Simulation summary

* amorphous phase of In-Ga-Zn-O with 1:2:1 cation stoichiometry, O atom (neighbours Ga at 1.82 Å (which has 3 O), Zn at 1.88 Å (4 O), Zn at 2.06 Å (4 O); 3.15 Å from the defect) at an O vacancy (charge +1; the missing O was bonded to 1 In, 2 Ga and 1 Zn; nearest metals Ga at 1.9 Å, Zn at 2.0 Å, In at 2.3 Å, Ga at 2.5 Å and Ga at 3.1 Å): r²SCAN (remark: not checked against measurements; a learned potential made the glass; this form is never the stable one in HSE06) ¹⁷O isotropic hyperfine coupling constant -26.7 MHz, oxygen-17 principal hyperfine parameter A of smallest magnitude -14.2 MHz, intermediate-magnitude principal value of the ¹⁷O hyperfine tensor -14.5 MHz, ¹⁷O hyperfine principal value (largest in magnitude) -51.5 MHz
* formation of trigonal bipyramidal [WO$_2$(OH)$_2$(H$_2$O)] (singlet) from distorted octahedral [WO$_2$(OH)$_2$(H$_2$O)$_2$] (singlet) in water, balanced by liquid water: LC-ωPBE-D3(BJ)/SMD//B3LYP-D4 with no outer waters (remark: not checked against measurements) ΔG⦵ at 25 °C -0.4 kJ mol⁻¹
* the gas-phase reaction Zn(NMe2)2 → Zn(NMe2) + NMe2: a collision-limit estimate on PBE0-D3(BJ) (remark: not checked against measurements) maximum possible log10 k∞ at 200 °C, k∞ in s⁻¹ -10.0, maximum possible log10 k∞ at 300 °C, k∞ in s⁻¹ -4.7, maximum possible log10 k∞ at 400 °C, k∞ in s⁻¹ -0.9
* layered hexagonal GaN alloyed with Mg and Nb (8.33% and 4.17% of the cation sublattice, respectively), flat layers imposed, stress-free, one quasi-random Ga42Mg4Nb2N48 cell: r²SCAN+rVV10 Bader charge of Ga (average) 1.70 e, Bader charge of Mg (average) 1.71 e, Bader charge of Nb (average) 2.39 e, Bader charge of N (average) -1.73 e
* isolated neutral Ga–Ge diatomic system, lowest electronic state found, relative to the separate atoms: scalar-relativistic r²SCAN (remark: not checked against measurements) interatomic potential at 0.25 Å 10109.6 eV, interatomic potential at 0.3 Å 6670.6 eV, interatomic potential at 0.35 Å 4404.9 eV, interatomic potential at 0.4 Å 3006.8 eV, interatomic potential at 0.45 Å 2139.5 eV, interatomic potential at 0.5 Å 1564.4 eV
* O-site Cl dopant in low-density a-InGaZnO$_4$ (4.75 g/cc), at an O site originally bonded to Ga at 1.88 Å, Zn at 2.01 Å, In at 2.26 Å, In at 2.45 Å: HSE06 (relaxed in HSE06) (remark: a learned potential made the glass; not checked against measurements; one site in one model) transition level ε(+1/−1) measured down from the CBM 0.12 eV
* transition state of the gas-phase reaction Ru(cyclo[CHCHCHCHN])(EtCp) + Si(OH)4 → Ru(cyclo[CHCHCHCHN])(OSi(OH)3) + EtCpH, singlet path; second reactant: a molecular model of a silanol, in a model with no Si-H; surface modeled: silica; EtCpH: 1-ethylcyclopentadiene: ωB97X-D3(BJ) magnitude of the imaginary vibrational frequency 1269 cm⁻¹, Hirshfeld partial charge summed over the first reactant's atoms 0.24 e
* sandwich of non-crystalline Al$_2$O$_3$ between molybdenum (110) slabs enriched in oxygen by 6.2 atoms per nm², Mo atom (bonded to 2 O at 2.10 to 2.28 Å, 1 N at 2.11 Å and 4 Mo at 2.77 to 3.27 Å; bonded to the added N; in the electrode's outer plane) at interstitial N (1.3 Å outside the electrode's outer plane) in a stack: r²SCAN ΔSCF (remark: atoms' shifts narrowly missed their lab check; one small model of the interface; the stack has a lower, rebuilt form; includes a wider rearrangement of the stack) Mo 3d5/2 core-level binding energy referenced to E$_F$ and calibrated against one experimental peak 228.58 eV, ΔBE of Mo 3d (reference: mean line inside the electrode, defect absent) 0.51 eV
* oxygen segregated at the Ir(111)∥TiN(001) coincidence interface, one solute atom per 1.02 nm², matched at 16:11 surface cells, rotated by 4.3°, TiN strained by 3.6% and 0.3%: RPBE (remark: the same calculation in r2SCAN missed its lab check; an idealized interface, with no sites tried inside the TiN) Rice-Wang ΔW$_{sep}$ per solute, solute retained on the cleaved TiN surface (< 0 embrittling) -2.55 eV
* dimer-reconstructed Si(100)-(2×1) surface with each dimer atom capped by one Cl, etch step (*Si)SiCl3 + Cl(g) → *Si• + SiCl4(g) (Cl• breaking the last Si-Si back bond; once the site has reacted with 2 Cl2; Ge in place of one of the site's Si neighbours), 1.18 nm² cell: HSE06-D3(BJ)//r²SCAN+rVV10 (remark: not checked against measurements; includes the strain of a crowded layer) desorption energy of the volatile product 0.41 eV
* bare Mo(110) surface, reaction SiMe3(NHSiMe3) → SiMe3* + NHSiMe3* (SiMe3(NHSiMe3) = hexamethyldisilazane), 1.12 nm² cell: optB88-vdW//r²SCAN+rVV10 (remark: r2SCAN+rVV10 missed its lab check on barriers; from a constrained structure, not a true saddle) E$_a$ from the adsorbed state 0.16 eV, transition-state energy referenced to the reactants at infinite separation -0.76 eV
* amorphous In-Ga-Zn oxide (In:Ga:Zn = 1:1:4), Zn atom (bonded to 4 O; to 5 O without the defect; 3.33 Å from the defect) at an O vacancy (charge +2; the missing O was bonded to 4 Zn; nearest metals Zn at 2.0 Å, Zn at 2.1 Å, Zn at 2.2 Å, Zn at 2.8 Å and Zn at 3.3 Å): r²SCAN (remark: such values missed their lab check; a learned potential made the glass) ⁶⁷Zn quadrupole coupling C_Q (eQV_zz/h) 45.2 MHz, quadrupolar asymmetry parameter η$_Q$ 0.09
* wurtzite aluminum nitride, point defect Al$_{N}$, charge +2, atom: Al with 2 N at 2.08 to 2.18 Å and 4 Al at 2.25 to 2.69 Å, part of the defect: PBEsol ΔSCF on r²SCAN geometries (remark: such values missed their lab check, which had only other elements) Al 2p core-electron binding energy shift (ΔCEBE) relative to the pristine lattice 0.39 eV
* isolated neutral Sc–I diatomic system, lowest electronic state found, spin-unrestricted: scalar-relativistic Hartree-Fock (remark: unlike r2SCAN's) net number of unpaired electrons at 1.3 Å 4, net number of unpaired electrons at 1.6 Å 0.00
* isolated neutral Ne–Ge diatomic system, lowest electronic state found, relative to the separate atoms: scalar-relativistic ωB97M-V (remark: not checked against measurements) interatomic potential at 1.6 Å 3.430 eV, interatomic potential at 1.8 Å 1.573 eV, interatomic potential at 2 Å 0.717 eV, interatomic potential at 2.2 Å 0.312 eV, interatomic potential at 2.4 Å 0.122 eV, interatomic potential at 2.6 Å 0.037 eV
* bare (0001) surface of β-Si$_3$N$_4$, band of the C-H stretch of CH3 bonded to N (the 3rd highest in wavenumber of 3 such; one mode per cell) at the reacting site after the step Hf(NEtMe)4 → Hf(NEtMe)3* + NEtMe*, 1.5 nm² cell: r²SCAN+rVV10 (remark: not checked against measurements; the product may have lower forms) IR intensity per cell with the field normal to the surface 17 km/mol